Computed values

S-site-doped 2H-MoS2 (P63/mmc) with an atomic ratio Te/(S + Te) of 1% (3.7×10²⁰ cm⁻³), bulk layered crystal, periodic array of neutral dopants, at the undoped r2SCAN+rVV10 lattice, no spin-orbit coupling | r²SCAN on r²SCAN+rVV10 geometries (remark: not checked against measurements) | energy of the conduction valley at K relative to the band edge (undoped host) 0.064 eV | change on doping in the energy of the conduction valley at K relative to the band edge 0.023 eV
S-site-doped 2H-MoS2 (P63/mmc) with an atomic ratio O/(S + O) of 2.08% (7.7×10²⁰ cm⁻³), bulk layered crystal, periodic array of neutral dopants, at the undoped r2SCAN+rVV10 lattice, no spin-orbit coupling | r²SCAN on r²SCAN+rVV10 geometries (remark: not checked against measurements) | energy of the conduction valley at K relative to the band edge (undoped host) 0.065 eV | change on doping in the energy of the conduction valley at K relative to the band edge -0.076 eV